Task: estimate the HSE06@PBE result for the (10$\bar{1}$0) surface of wurtzite GeC (8.4 Å thick hydrogen-passivated film).
Answer: calculated E$_g$^dir 3.599 eV

Q: What does PBE0@PBE give for the (11-20) surface of Cd2SSe in P3m1 (8.4 Å film)?
A: The calculated E$_g$^dir is 3.292 eV.

Q: What does PBE+D4 give for Na2LiN3O6 in Imm2?
A: The calculated E$_g$^dir is 2.328 eV.

Q: What does DFT-LDA give for a freestanding sheet of ZrSSe in P3m1 (2 layers thick)?
A: The calculated E$_g$^dir is 1.108 eV.

Task: estimate the r2SCAN meta-GGA result for the (110) surface of GaP (film thickness 3.8 Å).
Answer: calculated E$_g$^dir 2.418 eV
Experiment gives bulk GaP (F-43m) a smallest direct gap of 2.78 eV (298 K, at zone centre).

Q: What does PBE+D3(BJ) give for β-Ge3N4 in P63/m?
A: The calculated E$_g$^dir is 1.950 eV.

Task: estimate the GGA-PBE result for the (100) surface of BeLiAs in P4/nmm (film thickness 5.6 Å).
Answer: calculated E$_g$^dir 0.725 eV

Q: What does HSE06 hybrid DFT give for the (11$\bar{2}$0) surface of AlYN$_2$ in R$\bar{3}$m (film thickness 6.4 Å)?
A: The calculated E$_g$^dir is 2.279 eV.

Task: estimate the WC result for BiSnSbTe$_4$ in R3m.
Answer: calculated E$_g$^dir 0.193 eV

Task: estimate the HSE06@PBE result for the (100) surface of Al3P2As in Imm2 (7.8 Å film).
Answer: calculated E$_g$^dir 2.397 eV

Q: What does PBE+D3 give for ordered Ga$_{0.5}$Al$_{0.5}$N in P3m1?
A: The calculated E$_g$^dir is 2.884 eV.

Task: estimate the PBEsol+D3 result for sinoite (Si$_2$N$_2$O).
Answer: calculated E$_g$^dir 4.928 eV

Q: What does HSE06 hybrid DFT give for the (11-20) surface of AgScS2 in R3m (5.6 Å film)?
A: The calculated E$_g$^dir is 2.861 eV.

Task: estimate the GGA-PBE result for the (010) surface of Al$_2$In$_3$PAs$_4$ in Cm (film thickness 4.2 Å).
Answer: calculated E$_g$^dir 1.843 eV

Q: What does revPBE give for Ru2Sb2TeS in P21?
A: The calculated E$_g$^dir is 0.787 eV.

Task: estimate the optB86b-vdW result for a freestanding sheet of ordered Sn$_{0.5}$Ge$_{0.5}$Se$_2$ in C2/m (1L).
Answer: calculated E$_g$^dir 0.367 eV